Within ωB97M-V/SMD//B3LYP-D4, the second intermediate in the aqueous cleavage of the Si-O bond of SiF3-OGa(OH)2(H2O) (a cluster model of a silicate of Ga) by acid hydrolysis with H3O⁺ (3 further explicit waters, etchant at 1 mol/L, associative path; at this point: adduct) is found to have a WBI(Si–O_leaving) of 0.78, a net atomic charge of the silicon centre from intrinsic atomic orbitals of 1.97 e and an IAO atomic charge on the departing O atom of -1.03 e.
Within RPBE//rev-vdW-DF2, the reaction N2H4* → NH2NH* + H* on Ru(0001) precovered with 1.3 dmbd per nm² (1.59 nm² cell, dmbd: 2,3-dimethylbutadiene) (remark: the clean surface's cell may differ in width) is found to have a TS energy shift, covered minus clean surface, gas-referenced of 0.31 eV.
A chromium dopant on a tin site in tetragonal rutile tin(IV) oxide (charge -1, spin 3/2, about D2h symmetry, nucleus: Sn with 6 O at 2.04 to 2.09 Å, 3.68 Å from the atom with the most spin, mean of 4 alike) was studied in PBEsol on HSE06 geometries (remark: not a gapped ground state in this method), where its N↑ − N↓ in the atom's Voronoi cell equals 0.006 electrons.
A palladium dopant on a zinc site in zinc monoxide (ground-state structure at each charge state q) was studied in HSE06 (remark: not checked against measurements), where its Fermi level above E_V at which the stable charge state changes between 0 and -1, for a hydrostatic volume change of -1.5% equals 2.458 eV, its Fermi level above E_V at which the stable charge state changes between 0 and -1, for a hydrostatic volume change of +1.5% equals 2.441 eV, its (0/-1) charge transition level above the VBM at -2% biaxial strain in the (001) plane equals 2.447 eV, its (0/-1) charge transition level above the VBM at +2% biaxial strain in the (001) plane equals 2.441 eV, its ε(0/-1) − E_VBM for the lowest-energy orientation under [100] uniaxial stress at -1% strain equals 2.440 eV and its ε(0/-1) − E_VBM for the lowest-energy orientation under [100] uniaxial stress at +1% strain equals 2.442 eV.
a ferroelectric Pca2_1 ZrO2(001) film sandwiched between Ti-terminated TiN(111) electrodes under short-circuit conditions (8 cation planes thick, rock-salt TiN strained to fit the film, abrupt single-domain model, polarization counted from cubic fluorite, with 1 O removed for each outermost cation at its top interface) was studied in LDA on r2SCAN+rVV10 geometries (remark: not checked against measurements), where its energy difference between polarization states (up minus down) equals -0.11 J m-2.
a pair of substitutional C atoms on adjacent top and bottom S sites in freestanding monolayer 2H-MoS2 was studied in rev-vdW-DF2 (remark: such values missed their lab check), where its double acceptor level (-/2-) above E_v equals 1.94 eV, its double acceptor level (-/2-) below E_c equals -0.21 eV and its defect level ε(-1/-2) with respect to the vacuum level equals -4.22 eV.
Within r²SCAN, a vacant hafnium site paired with hydrogen at an interstitial site in monoclinic hafnium(IV) oxide (P21/c) (μ_tot(q = -2) = 1 μB, μ_tot(q = -3) = 0 μB) (remark: one charge is never the lowest (negative U); such energies were too low in their lab check) is found to have a vertical luminescence energy for conduction-band electron capture, initial defect charge -2 of 2.22 eV.
The band of the Si-O stretch of O bonded to Ga and Si (one mode per cell) at the reacting site after the step O-H* + Si(OEt)4 → O-Si(OEt)3* + EtOH on amorphous InGaZnO4 with 6.9 OH per nm² (1.2 nm² cell) was studied in r2SCAN+rVV10 (remark: such values missed their lab check in r2SCAN+rVV10; one small patch, and a learned potential made the glass; the product may have lower forms), where its ν̃_harm equals 1037 cm⁻¹ and its ν̃_harm with H replaced by ²H equals 1021 cm⁻¹.
Within r2SCAN+rVV10, HfO2 in the polar orthorhombic Pca2_1 structure with Sr replacing 3.12% of the cations and O vacancies on 1.56% (compensating) and 1.56% (uncompensated) of the O sites (zero stress, one Hf31SrO62 special quasirandom structure (SQS)) (remark: not checked against measurements) is found to have a theoretical VBM–CBM gap (counting any defect levels) of 1.96 eV.
An O atom (bonded to 1 In, 2 Ga and 1 Zn; 2.53 Å from the defect) at interstitial H (charge -1; as H on metal; nearest metals Zn at 1.8 Å, Ga at 1.8 Å, Zn at 2.2 Å, Zn at 2.5 Å and Zn at 2.7 Å) in amorphous 1:1:4 indium-gallium-zinc oxide was studied in HSE06 on r2SCAN geometries (remark: such values missed their lab check; a learned potential made the glass; usually not the lowest form at this charge), where its ¹⁷O C_Q equals -3.11 MHz.
A gain peak (mostly the bend of NH bonded to two Si) in the infrared difference spectrum (after less before, reacting groups only, field normal to the surface, 20 cm-1 line width) of the step N-H* + HfBr4 → N-HfBr3* + HBr on β-Si3N4(0001) with 6.0 NH2/nm² and 6.0 NH/nm² (computational cell 1.5 nm² in area) was studied in r2SCAN+rVV10 (remark: not checked against measurements; the product may have lower forms), where its ΔI_IR gained per cell (equal-height single line) equals 12 km/mol.
a Si dangling bond (three C back-bonds) near the nitrided SiO2/4H-SiC(0001) and (000-1) interfaces (0.7 Å into the 4H-SiC from interface 1, the Si face, (0001), of 4H-SiC against nitrided SiO2, total charge 0, reaction: Si• + NH3 → Si-NH2 + H) was studied in r2SCAN+rVV10 (remark: one path at one site in one model; the bonds that change differ from those named; not checked against measurements), where its transition-state energy relative to the isolated neutral dangling bond and gas-phase NH3 equals 0.41 eV and its energy change from the isolated neutral dangling bond and gaseous NH3 to the final state equals 0.11 eV.
An ordered monolayer of the carboxylic acid C5H10O2 (R-COOH → RCOO* + ½ H2, R = butyl) on uncoated θ-TaN(0001) whose outermost layer is Ta was studied in r2SCAN+rVV10 on rev-vdW-DF2 geometries (remark: this kind of calculation missed its lab check; at one density or more, a carboxylate has bent over, and binds through its carbon too), where its packing density with the lowest energy per molecule among 3.84, 4.48 and 5.38 equals 3.84 molecules/nm².
Within HISS, V_O near the SiO2/Si0.75Ge0.25(001) interface, Si0.75Ge0.25 strained to Si (0.9 Å into the Si0.75Ge0.25 from interface 1, total charge 0, reaction: Si-Si + HCl → Si-Cl + H-Si) (remark: one path at one site in one model; not checked against measurements) is found to have an E_IS − E(site⁰) − E(HCl, gas) of 0.65 eV and a ΔE_FS vs. neutral site + HCl(g) of -0.60 eV.
Within HSE06, a titanium dopant on a zirconium site paired with fluorine at an interstitial site in baddeleyite (zirconium(IV) oxide) (charge -2, spin 1/2, about C1 symmetry, nucleus: Zr with 7 O at 2.08 to 2.25 Å, 3.39 Å from the atom with the most spin) (remark: hardly checked against measurements for such a metal; the isotropic part is numerically unsure by about 3 MHz; the isotropic part lacks core polarization) is found to have an isotropic component of the ⁹¹Zr hyperfine tensor of -4.08 MHz.
Within LAK on r2SCAN geometries, an O atom (bonded to 1 Ga and 3 Zn; 2.89 Å from the defect) at interstitial H (charge +1; as a hydroxyl; nearest metals Zn at 2.4 Å, Zn at 2.4 Å, Zn at 2.4 Å, Zn at 2.7 Å and Ga at 2.7 Å) in amorphous Ga-Zn mixed oxide with a molar Ga-to-Zn ratio of 1:1 (remark: such values missed their lab check; a learned potential made the glass) is found to have a ¹⁷O C_Q of 3.36 MHz.